First-principles data

Q: What does HSE06 on r²SCAN geometries give for an O atom (bonded to 2 In and 2 Ga; 2.93 Å from the defect) at interstitial H (charge -1; as a hydroxyl; nearest metals Ga at 2.4 Å, In at 2.7 Å, Ga at 2.8 Å, Ga at 3.0 Å and Ga at 3.0 Å) in amorphous In-Ga-Zn oxide (In:Ga:Zn = 3:2:1) (remark: such values missed their lab check; a learned potential made the glass; metals trap two of the electrons, and in HSE06 such forms are almost never as stable as charge +1)?
A: The ¹⁷O NMR quadrupolar coupling parameter C_Q is 2.84 MHz.

Task: estimate the HSE06 on r²SCAN geometries result for an O atom (bonded to 2 In and 2 Zn; 2.94 Å from the defect) at an O vacancy with one H 2.5 Å away (charge -1; as H on metal; the missing O was bonded to 3 In; the metals nearest to the vacant site are In at 1.9 Å, In at 2.2 Å, In at 2.4 Å, In at 2.5 Å and Ga at 3.6 Å) in amorphous InGaZnO_x (In/Ga/Zn molar ratio 5/1/6) (remark: such values missed their lab check; a learned potential made the glass; it may ionize in a larger cell; metals trap two of the electrons, and in HSE06 such forms are almost never as stable as charge +1; includes a lasting rearrangement of the glass).
Answer: ¹⁷O NMR quadrupolar coupling parameter C_Q -1.48 MHz

Task: estimate the PBEsol ΔSCF on r²SCAN+rVV10 geometries result for an I atom (bonded to Si; one of 2 alike) of intact adsorbed SiI4 on hydroxylated monoclinic HfO2(-111) surface (2.3 terminal OH/nm², 2.3 bridging OH/nm²) (surface coverage 0.76 nm⁻²) (remark: its lab check passed, but had no case like this; partly dissociated, with a bond stretched by over 18%; at best metastable, as a reacted form is lower).
Answer: BE(I 3d5/2) relative to E_vac of the surface prior to adsorption (single-line experimental calibration) 624.89 eV

Q: What does ωB97M-V/C-PCM//B3LYP-D4 give for HF-induced splitting of Zr(OH)3-OZr(OH)3 (ZrO2 model cluster) at its Zr–O bond under aqueous conditions (no added explicit waters, c(etchant) = 1 mol dm⁻³, path starting with coordination of the new group to the metal) (remark: this method missed its lab check; includes the metal's uptake of water; the metal may hold too few waters; forms with a further bridge, which can be much lower, were left out)?
A: The complexation free energy at 25 °C (reactant complex minus separated reactants) is -13.8 kJ/mol, the ΔG‡(TS1) vs. separated reactants (Zr–F formation + H transfer, 25 °C) is -13.5 kJ/mol, the Gibbs free energy of the first intermediate (bond intact, new non-water ligand on the metal) relative to the separated reactants at 25 °C is -83.8 kJ/mol, the Gibbs free energy of the second transition state (H transfer) relative to the separated reactants at 25 °C is -20.0 kJ/mol, the free energy of intermediate 2, with the bond unbroken and a new non-aqua ligand on the metal centre, relative to the isolated reactants at 25 °C is -54.0 kJ/mol and the free energy of the third transition state (Zr-O bond breaking) with respect to the isolated reactants at 25 °C is -10.0 kJ/mol.

Q: What does B3LYP-D4/C-PCM give for the intermediate in the aqueous cleavage of the Ge-O bond of Ge(SiH3)3-OH (a cluster model of SiGe) by OH⁻ (3 further explicit waters, etchant at 1 mol/L, associative path; at this point: adduct)?
A: The Ge–O distance to the leaving group is 2.231 Å.

Q: What does ωB97M-V/C-PCM//B3LYP-D4 give for Ge-O bond scission in GeF3-OSi(OH)3 (Ge silicate cluster model) by aqueous HF in the presence of H3O⁺ (3 more H2O in the explicit shell, preassociated etchant at 1 mol/L, a further (second) alternative to the lowest route, associative) (remark: this method missed its lab check; rough, as a constrained structure stands in for a saddle)?
A: The Gibbs free energy barrier at 25 °C (largest rise from the reactants or any preceding minimum) is 38.8 kJ/mol.

Task: estimate the r²SCAN+rVV10 on rescaled r²SCAN geometries result for C trapped at a vacancy of B in B2 Ti1 (P6/mmm) (nearest neighbors of C: 3 B) (remark: not checked against measurements).
Answer: binding energy E_b between the vacancy and the C interstitial (zero-point vibrations omitted, positive if binding is favourable) 8.07 eV and C–vacancy binding energy (relative to interstitial C, positive for attraction, with r2SCAN ZPE correction) 8.11 eV

Q: What does DFT (r2SCAN) give for a Ga atom (bonded to 5 O; to 4 O without the defect; 3.89 Å from the defect) at an O vacancy (charge +2; the missing O was bonded to 3 Ga; nearest metals Ga at 2.4 Å, Ga at 2.7 Å, Ga at 2.8 Å, Ga at 3.0 Å and Ga at 3.0 Å) in amorphous Ga2O3 (remark: not checked against measurements; a learned potential made the glass; without the cell's charged background, about 0.2 eV higher per unit of positive charge; with the core hole its sign may differ)?
A: The initial-state ΔBE(Ga 1s) vs. the Ga mean in the defect-free film is 0.06 eV and the change in the atom's initial-state Ga 1s binding energy on introducing the defect is -0.05 eV.

Task: estimate the rev-vdW-DF2 result for the reaction Rh(CH2CHCH2)(CO)2* → Rh(CH2CHCH2)(CO)* + CO* on Si-terminated MnP-type RhSi(011) (axes b < a < c) precovered with 3.8 CH2CHCH2 per nm² (A = 1.58 nm²) (remark: the layer has a lower arrangement that the search missed; the layer rearranges into a higher form than its reference, and a lower one may exist).
Answer: Rh-C bond length in the transition state (breaking bond) 3.46 Å, rigid-slab imaginary frequency at the first-order saddle point, given as a positive number 122 cm^-1, net Bader charge of the adsorbate at the transition state -1.47 e and ZPE correction to the forward barrier -0.08 eV

Task: estimate the harmonic transition-state theory on optB88-vdW//rev-vdW-DF2 result for the dissociation of adsorbed HCOOH into adsorbed HCO and adsorbed OH on Mo(110) bearing 2.3 acetylacetonate ligands per nm² (1.75 nm² cell, acac: acetylacetonate) (remark: the same calculation in rev-vdW-DF2 missed its lab check on clean surfaces' barriers; the layer has a lower arrangement that the search missed; any barrier to entering the layer is left out).
Answer: log₁₀ of the reaction probability per gas-surface collision at 300 °C, without blocking by the layer 0.0

Task: estimate the LAK on r²SCAN geometries result for a Ga atom (bonded to 4 O; 2.52 Å from the defect) at an O vacancy holding one H (charge +1; as H on metal; the missing O was bonded to 2 Ga and 1 Zn; nearest metals Ga at 1.7 Å, Zn at 2.0 Å, Ga at 2.5 Å, Zn at 2.9 Å and Ga at 3.1 Å) in amorphous Ga-Zn oxide (Ga:Zn = 2:1) (remark: such values missed their lab check; a learned potential made the glass; includes a lasting rearrangement of the glass).
Answer: ⁷¹Ga C_Q 25.0 MHz

Task: estimate the hybrid DFT (HSE06) result for S on O's site next to Sn on Si's site in α-quartz SiO2 (P3221) (charge +1, spin 1/2, about C1 symmetry, nucleus: O with 2 Si at 1.61 to 1.62 Å, 2.99 Å from the atom with the most spin).
Answer: smallest-magnitude principal value of the ¹⁷O hyperfine tensor -3.03 MHz, ¹⁷O principal hyperfine coupling constant (middle by magnitude) -3.06 MHz, ¹⁷O principal hyperfine coupling constant (largest in magnitude) -11.0 MHz and core spin-polarisation contribution to A_iso(¹⁷O) 1.90 MHz

Task: estimate the r²SCAN-D4//ωB97X-D3(BJ) result for the gas-phase dissociative ionization e⁻ + La(NH2)(NEtMe)2 → La(NEtMe)2⁺ (rearranged) + NH2 + 2 e⁻ (remark: not checked against measurements).
Answer: thermochemical threshold E_th(0 K) 8.27 eV

Task: estimate the LAK ΔSCF on r²SCAN geometries result for a metal with a share of the trapped electrons at an O vacancy (charge 0) in amorphous In-Ga-O with In:Ga = 1:2 (remark: not checked against measurements; a learned potential made the glass; some sites may ionize in a larger cell; some sites include a lasting rearrangement of the glass).
Answer: mean In 3d binding energy of the 5 sites bound to 5 O minus that of all In atoms in the defect-free film -0.33 eV

Q: What does r²SCAN molecular dynamics give for the recoil ejection of Ni from the surface of bare NiSi(010), in the setting Pnma, whose b is the shortest axis (kick along the outward normal to the Ni atom, which has 3 Ni-Ni and 4 Ni-Si bonds to the surface and lies 0.03 Å below the highest atom, 1.13 nm² cell at 0 K, one trajectory after a recoil of 7.637 eV)?
A: The highest force resisting the escape of Ni from the surface is 2.79 eV/Å, the upward displacement of the Ni atom at maximum force is 1.22 Å, the exit angle relative to the surface normal as the nickel breaks free is 30 deg, the lateral KE of the ejected Ni as it comes clear is 0.04 eV, the total kinetic energy of the slab atoms at the moment the Ni comes clear is 0.97 eV and the maximum displacement magnitude among slab atoms when the Ni recoil has just cleared the surface is 2.90 Å.

Q: What does DFT (r2SCAN) give for a Zn atom (neighbours O at 1.87, 1.91 and 1.93 Å; nearest metal In at 3.05 Å; 1.96 Å from the defect) at an O vacancy with one H 4.2 Å away (charge 0; as H on metal; the missing O was bonded to 1 In and 2 Ga; the metals nearest to the vacant site are In at 1.9 Å, Zn at 2.0 Å, In at 2.4 Å, In at 2.5 Å and Ga at 3.4 Å) in amorphous InGaZnO_x (In/Ga/Zn molar ratio 4/1/1) (remark: a learned potential made the glass; the structure isn't a minimum in HSE06; this form is never the stable one in HSE06)?
A: The integrated s spin density within the atom's PAW sphere is 0.002 electrons, the α minus β p-electron population in the atom's PAW sphere is 0.016 electrons and the d-orbital spin population in the atom's PAW sphere is 0.019 electrons.